r²SCAN+rVV10 predicts that C₉H₉N₃O₂S₂ (P1̄, #2) has an electron mass (at 11° from [101]) of 1.5 m_e, an electron mass (at 13° from the normal to the ac plane) of 4.2 m_e and an electron mass (at 27° from [11−1]) of 4.7 m_e.

DFT (r2SCAN) predicts that AlTc₃O₁₂ (R3c, #161) has an electron mass (in the ab plane) of 7.7 m_e and an electron mass (along c) of 13 m_e.

r²SCAN+rVV10 gives ICl₂ (P1, #1) an electron mass (at 17° from the normal to the ab plane) of 0.50 m_e, an electron mass (at 12° from b) of 2.7 m_e and an electron mass (at 18° from the normal to the bc plane) of 3.6 m_e.

DFT (r2SCAN) predicts that potassium molybdate(VI) (C2/m, #12) has an electron mass (along b) of 2.1 m_e and an electron mass (along a) of 2.7 m_e.

r²SCAN+rVV10 gives Tl₂AtBr (R3̄m, #166) an electron mass (in the ab plane) of 0.27 m_e and an electron mass (along c) of 0.31 m_e.

r²SCAN+U+rVV10 predicts that TlSrCrCl₆ (P3̄1c, #163) has an electron mass (in the ab plane) of 5.0 m_e and an electron mass (along c) of 3.4 m_e.

r²SCAN+U+rVV10 gives HgTi₂Br₆ (C2/m, #12) an electron mass (along b) of 3.9 m_e, an electron mass (at 18° from the normal to the bc plane) of 4.5 m_e and an electron mass (at 18° from c) of 7.6 m_e.

r²SCAN+rVV10 predicts that Rb5Br2Cl3 (C2/m) has an electron mass (at 14° from a) of 0.46 m_e and an electron mass (across that direction) of 0.42 m_e.